DFT results

crystal & space group & case & method & remark & result \\
\hline
ZnAuNi$_{2}$ & #59 & (100) slab, 4.2 Å thick layer & r²SCAN & - & mean nearest-neighbour distance 2.484 Å; slab thickness d between the centres of the outermost atoms 2.456 Å; separation of the closest pair of atoms 2.370 Å \\
MgFe6Ge6 & P6/mmm & (10-11) surface, 3.8 Å film & GGA-PBEsol & - & mean nearest-neighbour distance 2.347 Å; slab thickness d between the centres of the outermost atoms 4.372 Å; separation of the closest pair of atoms 2.284 Å \\
NiAgCu2Al6 & Cm & (010) surface, 4.1 Å film & r²SCAN & - & mean nearest-neighbour distance 2.460 Å; slab thickness d between the centres of the outermost atoms 2.651 Å; separation of the closest pair of atoms 2.396 Å \\
Ba3SnCl2 & - & (010) film, about 10 Å thick (on the ordered crystal's own axes), with Ca for the outermost Ba & GGA-PBEsol & - & mean nearest-neighbour distance 3.044 Å; vertical distance between the top and bottom atoms 6.737 Å; d$_{NN}$ between a substituted site and the rest of the film 2.914 Å \\
Fe$_{7}$V$_{6}$ & #166 & (10$\bar{1}$1) slab, 11.8 Å thick layer & r²SCAN & doubtful & mean nearest-neighbour distance 2.416 Å; slab thickness d between the centres of the outermost atoms 11.56 Å; separation of the closest pair of atoms 2.315 Å \\
CuNb2O6 & P-1 & (100) surface, 10.9 Å film & HSE & not the ground state & mean nearest-neighbour distance 1.846 Å; slab thickness d between the centres of the outermost atoms 9.440 Å; separation of the closest pair of atoms 1.772 Å \\
La$_{2}$Mg$_{6}$Ge$_{3}$ & #189 & (10$\bar{1}$0) slab, 21.3 Å thick layer & r²SCAN & - & mean nearest-neighbour distance 2.779 Å; slab thickness d between the centres of the outermost atoms 19.62 Å; separation of the closest pair of atoms 2.618 Å \\
Pb$_{5}$STe$_{4}$ & #12 & (010) slab, 4.5 Å thick layer & HSE & - & mean nearest-neighbour distance 2.930 Å; slab thickness d between the centres of the outermost atoms 2.560 Å; separation of the closest pair of atoms 2.699 Å \\
TaVC$_{2}$ & #12 & (100) slab, 12.9 Å thick layer & r²SCAN & - & mean nearest-neighbour distance 2.079 Å; slab thickness d between the centres of the outermost atoms 10.96 Å; separation of the closest pair of atoms 1.942 Å \\
Hf2Zn3 & Cmcm & (001) surface, 6.3 Å film & r²SCAN & - & mean nearest-neighbour distance 2.638 Å; slab thickness d between the centres of the outermost atoms 4.443 Å; separation of the closest pair of atoms 2.491 Å \\
WTa$_{2}$B$_{2}$ & #127 & (100) slab, 12.1 Å thick layer & r²SCAN & - & mean nearest-neighbour distance 2.181 Å; slab thickness d between the centres of the outermost atoms 10.97 Å; separation of the closest pair of atoms 1.806 Å \\
CaKAs & #129 & (100) slab, 5.1 Å thick layer & HSE & - & mean nearest-neighbour distance 2.942 Å; slab thickness d between the centres of the outermost atoms 2.779 Å; separation of the closest pair of atoms 2.849 Å \\